Calculated properties

Formula; Space group; Case; Functional; Unit-cell edge length a [angstrom]; c lattice constant [angstrom]; Average bond length at the dopant site (4 nearest neighbors) [angstrom]; Volume change per atom [%]
Li2HgSnTe4; I-42m; Cd substituting for Hg, 1 in 4; DFT-r2SCAN; 6.403; 12.86; 2.860; -0.006